DFT results

InAlBP3 (P3m1), (11-20) surface plane, thickness t = 9.3 Å | rMS-RPBEl | electron affinity (EA) 4.25 eV